Simulation summary

[PET-MAD-S 1.6 (machine-learned potential)] In3Al3PAs5 (Cm), -3% uniaxial strain along [001]: elastic strain energy = 6.440 meV/atom, stress along the uniaxial loading direction (positive for tension) = -2.776 GPa
[DFT (PBE)] WCrO6 (Cmm2), +1.8% shear strain between [010] and [001] (remark: doubtful): orientationally averaged effective hole mass (harmonic average) = 1.875 m0
[DFT (PBEsol)] BaMnPAs (I4/mmm, no. 139), +1.6% (110) biaxial strain: magnetic moment per atom = 0.00 Bohr magnetons per atom
[PBE+D3(BJ)] NbSeTe (P-6m2, no. 187), ordered, space group P-6m2, 35% unlike pairs: enthalpy of formation = -0.63 eV/atom